First-principles data

Q: What does DFT-HSE06 give for RuPtCuAl$_{3}$ (space group Amm2, No. 38) (remark: without LO-TO splitting)?
A: The top optical phonon is 400 cm⁻¹.

Task: estimate the CHGNet 0.3.0 (machine-learned potential) result for AlVO4 (space group F-43m) (+2% biaxial strain in the (001) plane).
Answer: energy relative to the unstrained cell 2.682 meV/atom and mean in-plane stress, positive in tension 1.011 GPa

Q: What does WC give for LaLuZrGa$_{2}$ (space group I-4m2, No. 119) (under 8 GPa)?
A: The calculated band gap is 0.00 eV.

Task: estimate the DFT-PBEsol result for Li$_{2}$BaCdSb$_{2}$ (space group C2/m, No. 12).
Answer: energy of formation -0.68 eV per atom

Task: estimate the DFT-HSE06 result for LaRhZnGe$_{2}$ (space group I-4m2, No. 119).
Answer: calculated band gap 0.00 eV

Q: What does DFT (LDA) give for Ba$_{3}$PtO$_{4}$ (space group I4/mmm, No. 139) (under biaxial strain of -0.5% in the (001) plane) (remark: without LO-TO splitting)?
A: The top optical phonon is 670 cm⁻¹.

Q: What does DFT-HSE06 give for Sr2Pt2Si3Ge3 (space group C2)?
A: The density of states within about 0.4 eV of the Fermi level is 0.263 states/eV per atom and the energy of mixing from SrPtGe3 and SrPtSi3 in the I4mm structure is 4.611 meV/atom.

Task: estimate the revTPSS result for BaRuPb$_{2}$O$_{6}$ (space group R-3, No. 148).
Answer: net moment 0.20 μB per atom

Task: estimate the DFT-PBEsol result for HfTiPd$_{6}$Zn$_{4}$ (space group I4/mmm, No. 139).
Answer: density of states within about 0.4 eV of the Fermi level 0.493 states/eV per atom, shear modulus (Hill average) 51.17 GPa, Young's modulus (Hill average) 139.3 GPa, highest zone-centre vibration of the computed cell 251.5 cm⁻¹, Poisson's ratio (Hill average) 0.361 and longitudinal speed of sound in a polycrystal 4.675 km/s

Task: estimate the AM05 result for MnCo$_{2}$Pd (space group P4mm, No. 99) (under 9 GPa).
Answer: net moment 1.78 μB per atom

Task: estimate the DFT-r2SCAN result for La$_{2}$Ni (space group I4/mcm, No. 140).
Answer: lattice constant a 7.045 Å, lattice constant c 6.530 Å, density 6.896 g/cm³ and mean distance to the nearest neighbour 3.040 Å

Q: What does DFT-HSE06 give for Cd$_{2}$SbI (space group I-42d, No. 122)?
A: The energy of formation is -0.38 eV per atom.

Q: What does DFT-HSE06 give for Al$_{3}$P$_{2}$As (space group P3m1, No. 156) (uniaxial strain ε = -0.75% along [1-100])?
A: The calculated band gap is 1.96 eV.

Task: estimate the DFT-r2SCAN result for ZrMo$_{2}$N (space group P4/nmm, No. 129) (in the ZrNb$_{2}$N lattice).
Answer: density of states within about 0.2 eV of the Fermi level 0.565 states/eV per atom

Task: estimate the DFT-r2SCAN result for ScZrTe (space group P4/nmm).
Answer: density of states within about 0.2 eV of the Fermi level 0.621 states/eV per atom, Drude plasma energy (mean over directions) 3.790 eV, Drude plasma energy (in the basal plane) 4.276 eV, Drude plasma energy (along c) 2.555 eV, resistivity times mean free path, ρλ (mean over directions) 16.43 10⁻¹⁶ Ω m² and resistivity times mean free path, ρλ (in the basal plane) 13.86 10⁻¹⁶ Ω m²

Task: estimate the DFT-r2SCAN result for Cd$_{4}$Pb$_{2}$SSe$_{5}$ (space group P3m1, No. 156).
Answer: density 5.727 g/cm³, mean distance to the nearest neighbour 2.700 Å, lattice constant a 4.332 Å, lattice constant c 23.03 Å and mean distance from the Pb site to its 4 nearest neighbours 2.933 Å